Computed values

amorphous In-Ga-Zn oxide (In:Ga:Zn = 3:1:1), In atom (bonded to 5 O at 2.12 to 2.17 Å), defect-free, quenched sample 1 / r²SCAN (remark: such values missed their lab check, which had only other elements; a learned potential made the glass; the sign means little, as η is near 1) / indium-115 quadrupolar coupling C_Q: -147 MHz / EFG asymmetry parameter η: 0.94